First-principles data

Ba2SrIn2As4 (space group C2/m) (+1.6% biaxial strain in the (001) plane) was studied in PET-OMat-S (machine-learned potential), where its strain energy per atom equals 3.065 meV per atom and its mean biaxial stress (tension positive) equals 0.958 GPa.
Within rev-vdW-DF2, HfS8Se2Sn4 (space group #12) (biaxially strained by +1.5% in the (001) plane) is found to have a strain energy per atom of 2.331 meV per atom and a mean biaxial stress (tension positive) of 1.069 GPa.
Ba2BiLi2Sb (space group #74) ((001)-plane biaxial strain: +2%, cell clamped out of plane) was studied in DFT-PBEsol, where its strain energy per atom equals 5.163 meV per atom and its mean biaxial stress (tension positive) equals 1.415 GPa.
Co2GaHf2InIr2 (space group #115) ((001)-plane biaxial strain: +2%, cell clamped out of plane) was studied in PET-OMat-S (machine-learned potential), where its strain energy per atom equals 14.28 meV per atom and its mean biaxial stress (tension positive) equals 6.941 GPa.